{"formula": "P-doped silica glass (PSG, atomic P/Si = 1/8, Si32P4O74 supercell)", "case": "reaction Si-O + NH3 → Si-NH2 + H-O of one molecule with one Si-O bond, at one 1.65 Å bond in a linkage with Si–O–P angle 153°, chosen for a low saddle-point energy, nearest neighbours 4 O for the attacked Si and 1 P plus 1 Si for the leaving O", "xc": "r2SCAN+rVV10", "remark": "not checked against measurements; the glass is a bond-switching model", "initial-state energy (molecule next to the bond) referenced to the free gas and the bare glass [eV]": -0.61}
{"formula": "hydrogenated a-SiCN containing 39 atom % H (Si36N22C28H54 supercell)", "case": "reaction Si-C + CH3OH → Si-OCH3 + H-C of one molecule with one Si-C bond, single typical site: bond length 1.89 Å, Si under attack with 3 N and 1 C neighbors, departing C with 2 H and 2 Si neighbors and angles to the bond of 107°, 110° and 115°", "xc": "r2SCAN on r2SCAN+rVV10 geometries", "remark": "not checked against measurements; the glass is a bond-switching model", "initial-state energy (molecule next to the bond) referenced to the free gas and the bare glass [eV]": -0.27}
{"formula": "amorphous phase of ZrO2", "case": "reaction Zr-O + H2 → Zr-H + H-O of one molecule with one Zr-O bond, for one representative 2.12 Å Zr–O bond, attacked Zr coordinated by 7 O, leaving O by 3 Zr, at 107° and 108° to the breaking bond", "xc": "r2SCAN+rVV10", "remark": "not checked against measurements; a learned potential made the glass; the search is unsure in glasses with a metal", "initial-state energy (molecule next to the bond) referenced to the free gas and the bare glass [eV]": 1.24}
{"formula": "organosilicate glass (SiCOH) with two methyl groups to three Si (modelled as Si27C18O45H54)", "case": "reaction Si-O + NH3 → Si-NH2 + H-O of one molecule with one Si-O bond, at one 1.64 Å bond picked for a low transition state, with the attacked Si bonded to 3 O and 1 C, and the leaving O to 2 Si at an angle of 130° to the bond", "xc": "rev-vdW-DF2 on r2SCAN+rVV10 geometries", "remark": "not checked against measurements; the glass is a bond-switching model", "initial-state energy (molecule next to the bond) referenced to the free gas and the bare glass [eV]": -0.14}
{"formula": "amorphous phase of Ta2O5", "case": "reaction Ta-O + NH3 → Ta-NH2 + H-O of one molecule with one Ta-O bond, attack on the Ta of an TaO6 unit at one 2.04 Å bond chosen for a low saddle point, leaving O shared by 2 Ta with a bridging angle of 159°", "xc": "PBE0-D3(BJ) on r2SCAN+rVV10 geometries", "remark": "not checked against measurements; a learned potential made the glass; other bonds change too; the search is unsure in glasses with a metal; includes a lasting rearrangement of the glass", "initial-state energy (molecule next to the bond) referenced to the free gas and the bare glass [eV]": -0.84}
{"formula": "amorphous hydrogenated silicon carbide (a-SiC:H) containing 42 at.% hydrogen (Si40C44H60 model)", "case": "reaction Si-CH3 + H2 → Si-H + CH4 of one molecule with one Si-CH3 bond, at one typical 1.88 Å bond of the attacked SiC4 unit, leaving-group C attached to 3 H and 1 Si, its other bonds at 106°, 108° and 120° to this one", "xc": "r2SCAN on r2SCAN+rVV10 geometries", "remark": "not checked against measurements; the glass is a bond-switching model", "initial-state energy (molecule next to the bond) referenced to the free gas and the bare glass [eV]": 0.22}
{"formula": "B/P co-doped amorphous silica (3 B and 2 P per 14 Si, Si28B6P4O75 supercell)", "case": "reaction B-O + HF → B-F + H-O of one molecule with one B-O bond, one 1.35 Å bond screened for low product energy, nearest neighbours 3 O for the attacked B and 1 B plus 1 Si for the leaving O, whose bond angle is 134°", "xc": "r2SCAN on r2SCAN+rVV10 geometries", "remark": "not checked against measurements; the glass is a bond-switching model", "initial-state energy (molecule next to the bond) referenced to the free gas and the bare glass [eV]": -0.34}
{"formula": "organosilicate glass (SiCOH) with one methyl group to each Si (modelled as Si22C22O33H66)", "case": "reaction Si-CH3 + H2O → Si-OH + CH4 of one molecule with one Si-CH3 bond, at one 1.83 Å bond picked for a low product, with the attacked Si bonded to 3 O and 1 C, and the leaving C to 3 H and 1 Si at angles of 108°, 111° and 113° to the bond", "xc": "rev-vdW-DF2 on r2SCAN+rVV10 geometries", "remark": "not checked against measurements; the glass is a bond-switching model", "initial-state energy (molecule next to the bond) referenced to the free gas and the bare glass [eV]": 0.01}